| Formula | Space group | System | Functional | Theoretical min. direct gap [eV] |
|---|---|---|---|---|
| CaSO4(110) | F-43m | 9.0 Å film | PBE | 4.048 |